Compound & Symmetry & System & Functional & Remark & Work function Φ [eV] \\
\hline
BiIn2SbTe6 & - & neutral In-on-Te antisite (site 4 of 6) in a sheet, 20-atom cell & r2SCAN & doubtful & 4.83 \\
PdV2Te6 & - & Ir_V in a sheet, site fraction 1/6 & r2SCAN & doubtful & 5.04 \\
YRu2GeSi & - & film with its surfaces parallel to the (100) planes, ≈8-Å-thick layer & PBEsol & - & 4.47 \\
(110)-oriented RuPt surface & P4/nmm & film thickness 3.8 Å & PBEsol & - & 5.48 \\
(100)-oriented HfTaC2 surface & P4/nmm & film thickness 9.6 Å & r2SCAN+SOC & - & 3.65 \\
(100)-oriented BaInP surface & Pnma & film thickness 11.4 Å & PBEsol & - & 3.54 \\
(11-20)-oriented Hf6CN2 surface & P-31m & film thickness 11.1 Å & r2SCAN+SOC & - & 3.39 \\
(11-20)-oriented BaRhAg2In4 surface & R-3m & film thickness 11.5 Å & PBEsol & - & 3.79 \\
Pd8Ag & - & (100) film, about 8 Å thick ({110} on the underlying cubic axes) & MVS & - & 4.50 \\
Sc2Bi2Sb2Te9 & - & neutral Sb-on-Te antisite (site 8 of 9) in a sheet, 30-atom cell & LDA & doubtful & 5.45 \\
(10-11)-oriented Ta12Cr surface & R-3m & film thickness 9.2 Å & HSE06 & - & 4.15 \\
cobalt (Co) & - & film with its surfaces parallel to the (0001) planes, ~10 Å thick, outermost Co replaced by Rh & HISS & doubtful & 5.41 \\